formula & space group & system & theory & remark & phonon frequency at 50% cumulative lattice thermal conductivity [THz] & phonon mean-free-path threshold below which 50% of heat conduction occurs [nm] \\
\hline
monoclinic HfO2 & P2_1/c, No. 14 & arsenic at an interstitial site (As_i), charge +3, no free-carrier scattering, 1e20 defects/cm³, 300 K, relaxation-time approximation & HSE06 (partly with r²SCAN force constants) + T-matrix and Boltzmann transport & the same calculation in r2SCAN missed its lab check on dopants that give free carriers; the defect's scattering is probably a little low; the host's anharmonic force constants fit less well than usual & 1.9 & 42 \\